* bare Ru(0001), W atom (in Cl3W; bonded to 3 Cl, and to 4 Ru of the surface) of the adsorbed product of the step WCl4* → WCl3* + Cl* (earlier: WCl5 dissociates at its bond to Cl), coverage 0.99 per nm²: PBEsol ΔSCF on r2SCAN+rVV10 geometries (remark: not checked against measurements; the product may have lower forms; less sure for a transition metal in a compound) ΔBE(W 4f7/2) vs. W bonded to 6 F in gas-phase WF$_6$, after adding the work function Φ of the adsorbate-free surface -8.06 eV
* amorphous 2:1:1 indium-gallium-zinc oxide, O atom (bonded to 3 In and 1 Zn; to 2 In, 1 Ga and 1 Zn without the defect; 2.66 Å from the defect) at interstitial H (charge -1; as H on metal; nearest metals In at 1.8 Å, Zn at 1.9 Å, Zn at 1.9 Å, Zn at 2.3 Å and Ga at 3.2 Å): HSE06 on r2SCAN geometries (remark: such values missed their lab check; a learned potential made the glass; usually not the lowest form at this charge; the sign means little, as η is near 1) NQCC C_Q for ¹⁷O -3.79 MHz
* 4H-carborundum, B–O defect pair (B$_{C}$–O$_{i}$), 4H polytype, charge -1, on the C site with 4 Si at 1.89 Å, atom: O with 1 B at 1.43 Å and 2 Si at 1.58 to 2.09 Å, part of the defect: r²SCAN ground-state partial charge on oxygen from Bader analysis -1.66 e
* reaction Al(dmap)I* → Al(dmap)* + I* on Al-terminated θ-CuAl2(001), dmap: 1-dimethylamino-2-propoxide: harmonic transition-state theory on optB88-vdW//rev-vdW-DF2 (remark: the same calculation in rev-vdW-DF2 missed its lab check on barriers; a lower minimum than the products' lies just after the saddle) log10(k$_{rev}$/s⁻¹) at 300 °C, per site at unit coverages 12.6
* c-boron nitride, C at an interstitial site (C$_{i}$): HSE06 (remark: a lower state may be missing; this method missed its lab check on levels) E$_{ZPL}$ (electron capture, initial charge +1) 3.40 eV, lattice reorganization energy λ (e⁻ capture, initial q = +1) 0.63 eV, mean energy of the phonons coupled to electron capture by a center of charge +1 144 meV, lower bound on the HR factor for electron capture at charge +1 4.4, classical electron capture barrier for charge state +1 3.05 eV, peak emission energy E$_{em}$ for electron capture at charge +1 (if radiative) 2.77 eV
* polar orthorhombic (Pca21) HfO2 with Ba on 3.12% of the cation sites and compensating vacancies on 1.56% of the O sites, (001) film at -2% biaxial strain, one quasi-random Hf31BaO63 cell, uniform polarization reversal with oxygen crossing the cation planes, through Pbcm: r²SCAN (remark: the same calculation in r2SCAN+rVV10 missed its lab check; real films switch at far lower fields) forward-switching intrinsic E$_c$, from the steepest gradient of the energy–polarization path 22.3 MV/cm, backward-switching intrinsic E$_c$, from the steepest gradient of the energy–polarization path 20.8 MV/cm
* amorphous In-Ga mixed oxide with a molar In-to-Ga ratio of 3:1, O atom (bonded to 2 In and 1 Ga at 1.88 to 2.12 Å), defect-free, quenched sample 3: LAK on r2SCAN geometries (remark: such values missed their lab check; a learned potential made the glass) NQCC C_Q for ¹⁷O -3.73 MHz
* MoSi2 in I4/mmm, (101) surface, outer planes as cut: Si/Mo/Si/Si at depths of 0.0/1.0/2.0/3.0 Å, axes: 3.2 × 3.2 × 7.9 Å: rev-vdW-DF2 (remark: not checked against measurements) specific surface energy 2.39 J m⁻²
* an intermediate of the gas-phase ligand exchange RhCl(PF3)2 + SiH2Cl2 → RhH(PF3)2 + SiHCl3, singlet, whose only reacting bonds are the old Rh-Cl and the new Rh-H: PW6B95-D3(BJ)//ωB97X-D3(BJ) (remark: not checked against measurements) enthalpy relative to the separated reactants at 298 K -89.0 kJ/mol
* amorphous In-Ga-Zn oxide (In:Ga:Zn = 1:3:2), Zn atom (bonded to 4 O; to 5 O without the defect; 2.56 Å from the defect) at an O vacancy holding one H (charge +1; as H on metal; the missing O was bonded to 2 In, 1 Ga and 1 Zn; nearest metals In at 2.1 Å, In at 2.2 Å, Ga at 2.2 Å, Zn at 2.6 Å and Zn at 3.6 Å): LAK on r2SCAN geometries (remark: such values missed their lab check; a learned potential made the glass) ⁶⁷Zn quadrupolar coupling constant C_Q 18.1 MHz
* bare anatase TiO2(101), surface Ti atom (bonded to 5 O, and to Cl of the adsorbate; 0.6 Å below the adsorbate-free surface's top heavy atom) beside the adsorbed product of the step MoO2Cl2 → MoO2Cl* + Cl*, coverage 0.86 per nm²: HSE06 ΔSCF on r2SCAN+rVV10 geometries (remark: its lab check passed, but had no case like this; its calibration, in a metal, may not carry over; the product may have lower forms; less sure for a transition metal in a compound) Ti 2p3/2 BE (vs. E$_{vac}$ of the adsorbate-free surface, one-point calibration to experiment) 463.74 eV
* bare W(110) slab, reaction Mo(C6H6)2 → C12H11Mo* + H* (by C-H scission) at a full inhibitor layer of acetic acid (bound by AcOH → C2H3O2* + ½ H2; 7.4 per nm²), 1.48 nm² cell, gas at 10 Pa: transition-state theory on r2SCAN+rVV10 (remark: not checked against measurements; from a constrained structure, not a true saddle; the inhibitors move aside, over an unknown barrier; with estimated vibrations) log10 of the prefactor of the reaction from the adsorbed state in s⁻¹ at 250 °C 11.9, base-10 logarithm of the unimolecular rate constant from the adsorbed state in s⁻¹ at 250 °C -50.7
* Rh_6 on ML 1T-PtSe$_2$, lowest form found, unreacted with the surface: rev-vdW-DF2 (remark: the same calculation in r2SCAN+rVV10 missed its lab check; rests on an intact structure that is metastable against reacting with the surface) energy per atom to break the cluster up completely into isolated adatoms on the surface 0.83 eV, E_(N−1) + E$_1$ − E$_N$ (adsorbed clusters and isolated adatom) 1.30 eV, energy per metal atom referenced to the bulk phase of the metal 1.90 eV, per-atom atomization energy of the supported cluster, to free atoms and the bare surface 4.21 eV, energy required to break up into separate 3- and 3-atom clusters on the surface 2.39 eV
* rock salt magnesium monoxide, P on the O site (P$_{O}$), net spin 1 μB at charge 0 and 0 μB at charge -1: DD-r2SCAN (remark: such values missed their lab check) emission bandwidth at 0 K for electron capture by a center of charge 0 0.67 eV
* rutile germanium(IV) oxide, Si on the Ge site (Si$_{Ge}$), neutral, averaged over directions: HSE06 (partly with r2SCAN force constants) + T-matrix and Boltzmann transport (remark: the same calculation in r2SCAN missed its lab check) defect density required to reduce the lattice thermal conductivity by 10% at 300 K 1.5e+20 per cm³
* the aqueous equilibrium [WO2(OH)2(H2O)2] + H2O2 ⇌ [WO(O2)(OH)2(H2O)2] + H2O, ligand, in any protonation state: peroxide: ωB97M-V/SMD//B3LYP-D4 with 12 explicit outer waters plus a DLPNO-CCSD(T) correction found without them (remark: not checked against measurements, and ωB97M-V/SMD's mean absolute error on binding constants is 1.8 log units) log K value for the reaction at 25 °C 3.7